Simulation summary

Compound, Space group, Case, Method, ¹⁴N HFC principal value Aii (lowest in magnitude) [MHz], Principal component of A(¹⁴N) with the second-largest magnitude [MHz], Largest-magnitude principal value of the ¹⁴N hyperfine tensor [MHz], Core spin-polarisation contribution to the ¹⁴N Fermi contact term [MHz]
h-boron nitride, P6₃/mmc, "Be(B)-Be(B) complex, at the measured lattice, charge 0, spin 1, about C1 symmetry, nucleus: N with 1 B at 1.42 Å and 2 Be at 1.59 to 1.60 Å, with the most spin", hybrid DFT (HSE06), -7.21, -7.80, 45.2, -17.6